compound  symmetry  experimental value  theory  result
monoclinic La2TcO5  C2/c, No. 15  -  r2SCAN  mass per unit volume 6.50 g/cm³; decomposition energy (negative if stable) 64 meV/atom; energy of cohesion 6.49 eV atom⁻¹
orthorhombic YMnFe  Imma, No. 74  -  r2SCAN  mass per unit volume 6.02 g/cm³; decomposition energy (negative if stable) 119 meV/atom; energy of cohesion 3.94 eV atom⁻¹; density of states at the Fermi level 1.19 per eV per atom
orthorhombic Rb3WTe4  Cmcm, No. 63  -  r²SCAN+rVV10  mass per unit volume 4.68 g/cm³; decomposition energy (negative if stable) 155 meV/atom; energy of cohesion 3.27 eV atom⁻¹; density of states at the Fermi level 0.51 per eV per atom
orthorhombic TiSnSb  Fddd, No. 70  -  r2SCAN  mass per unit volume 7.32 g/cm³; decomposition energy (negative if stable) 49 meV/atom; energy of cohesion 3.83 eV atom⁻¹; density of states at the Fermi level 0.52 per eV per atom
cubic AgTaKr2Cl6  Fm-3m, No. 225  -  r2SCAN  mass per unit volume 4.01 g/cm³; decomposition energy (negative if stable) 65 meV/atom; energy of cohesion 2.89 eV atom⁻¹
tetragonal CoMnO2  P-4m2, No. 115  -  r²SCAN+U  mass per unit volume 4.84 g/cm³; decomposition energy (negative if stable) 17 meV/atom
orthorhombic AgCuSe  Cmcm, No. 63  AgCuSe (eucairite): density 7.7 g/cm³  r²SCAN+rVV10  mass per unit volume 7.17 g/cm³; decomposition energy (negative if stable) 61 meV/atom; energy of cohesion 3.42 eV atom⁻¹
orthorhombic La3Pd4Ge4  Immm, No. 71  -  r2SCAN  mass per unit volume 7.99 g/cm³; decomposition energy (negative if stable) -4 meV/atom; energy of cohesion 4.94 eV atom⁻¹; density of states at the Fermi level 0.64 per eV per atom
monoclinic CoVO(AsO4)  C2/c, No. 15  -  r2SCAN  mass per unit volume 4.69 g/cm³; decomposition energy (negative if stable) 100 meV/atom; energy of cohesion 5.03 eV atom⁻¹
cubic ScRu3C  Pm-3m, No. 221  -  r2SCAN  mass per unit volume 8.96 g/cm³; decomposition energy (negative if stable) -9 meV/atom; energy of cohesion 6.41 eV atom⁻¹; density of states at the Fermi level 0.46 per eV per atom
orthorhombic Ba2Mn3AsP3  Imm2, No. 44  -  r2SCAN  mass per unit volume 4.95 g/cm³; decomposition energy (negative if stable) 13 meV/atom; energy of cohesion 4.00 eV atom⁻¹
cubic IrSb2  Pa-3, No. 205  IrSb2 (P21/c): density 10.98 g/cm³ (300 K)  PBE  mass per unit volume 10.60 g/cm³; decomposition energy (negative if stable) 134 meV/atom; energy of cohesion 4.46 eV atom⁻¹; density of states at the Fermi level 0.94 per eV per atom
KFeTi2O6  Amm2  -  r2SCAN  mass per unit volume 3.56 g/cm³; decomposition energy (negative if stable) 20 meV/atom; energy of cohesion 5.93 eV atom⁻¹
NaAlThO4  I4mm  -  r2SCAN  mass per unit volume 7.04 g/cm³; decomposition energy (negative if stable) 155 meV/atom; energy of cohesion 6.39 eV atom⁻¹
trigonal PtCuAl3  P3m1, No. 156  -  PBE  mass per unit volume 7.15 g/cm³; decomposition energy (negative if stable) 22 meV/atom; energy of cohesion 4.47 eV atom⁻¹; density of states at the Fermi level 0.20 per eV per atom
tetragonal Ra3PbO5  I4/mcm, No. 140  -  r2SCAN  mass per unit volume 8.72 g/cm³; decomposition energy (negative if stable) 79 meV/atom; energy of cohesion 4.51 eV atom⁻¹